r2SCAN+rVV10 predicts that a 2-atom Ir cluster on Ge(100)-(2×1), with one H on each dimer atom (lowest form found, including any reaction with the surface) (remark: it reacts with the surface, and a lower structure may well be missing) has a shortest intracluster Ir–Ir distance of 2.86 angstrom, a minimum distance to surface H atoms of 1.54 angstrom, a Σq_Bader over the cluster atoms of -1.05 e and a binding energy of the cluster to the surface, relative to the free cluster in the same frozen geometry (positive if bound) of 10.26 eV.
r2SCAN+rVV10 predicts that the clean m-ZrO2(-111) surface with an adsorbed Ir_6 cluster (most stable structure that is 3D or stands on the surface) (remark: the program warned about an electronic state) has a shortest intracluster Ir–Ir distance of 2.39 angstrom, a minimum distance to surface O atoms of 1.96 angstrom, a Σq_Bader over the cluster atoms of -0.01 e, a cluster net spin magnetic moment from Hirshfeld analysis of 1.9 Bohr magnetons and a binding energy of the cluster to the surface, relative to the free cluster in the same frozen geometry (positive if bound) of 9.13 eV.